First-principles data

Crystal  Space group  System  Functional  Electron work function [eV]
Sr2CuGe2  C2/m  (010) surface, 8.7 Å film  PBEsol  2.9